Simulation summary

1. free-standing (110)-cut membrane of rutile-structured TiO2 (P42/mnm) comprising 6 cationic layers, 2×1 cell, bare, doped with 1 Al for Ti and 1 interstitial H per 38 Å² cell, dopants in the middle layers: one-shot HSE06 on r²SCAN+rVV10 orbitals and geometries (remark: not checked against measurements; one-shot gaps come out too wide in this compound; the k-mesh can miss a band edge) electron affinity (face with the higher vacuum level) 4.59 eV, electron affinity (face with the lower vacuum level) 4.39 eV, calculated band gap (counting any surface states) 3.82 eV
2. freestanding (011)-oriented nonpolar Pbcn ZrO2 thin film with a thickness of 7 cation layers, indexed on a 5.0 × 5.6 × 5.2 Å cell, bare: r²SCAN+rVV10 (remark: not checked against measurements; the Pbcn crystal isn't quite a minimum; it may have no barrier to the lower form; only metastable; the k-mesh can miss a band edge) electron affinity (from the bulk band edge, mean of both faces) 1.37 eV
3. free-standing (011) slab of polar orthorhombic (Pca21) HfO2 with 8 cation layers, polar axis c, with 1 × (3 O replaced by 2 N) on each face per 37 Å² cell: one-shot HSE06 on r²SCAN+rVV10 orbitals and geometries (remark: not checked against measurements; the k-mesh can miss a band edge) electron affinity (from the bulk band edge, polarization's positive face) 0.98 eV, electron affinity (from the bulk band edge, polarization's negative face) 1.67 eV
4. isolated (0001)-oriented La2O3 film with 4 cation layers, taken from the hexagonal P-3m1 structure, indexed on a 3.9 × 3.9 × 6.1 Å cell, 2×2 cell, with 1 × (O replaced by 2 F) on each face per 53 Å² cell: HSE06 on r²SCAN+rVV10 geometries (remark: not checked against measurements; it may have no barrier to the lower form; only metastable; the k-mesh can miss a band edge) electron affinity (from the bulk band edge, face with the higher vacuum level) 0.99 eV, electron affinity (from the bulk band edge, face with the lower vacuum level) 0.91 eV